First-principles data

Crystal, Functional, Remark, Result
CuAlS₂(101) covered by AlN(101̄0), r2SCAN+rVV10, -, shortest distance across 1.88 Å
BaI₂(001) covered by CaI₂(0001), r2SCAN+rVV10, -, work of separation 0.149 J/m²; shortest distance across 3.72 Å; interface dipole -0.265 eV
amorphous Al₂Hf₂O₇ on GaN, r2SCAN with hybrid band edges, a learned potential made the glass, hole barrier 1.13 eV
MnSe(100) on top of Ca₂ZnN₂(001), r2SCAN+rVV10 with HSE06 band edges, -, valence offset (film less substrate) -0.831 eV; conduction offset (film less substrate) -0.232 eV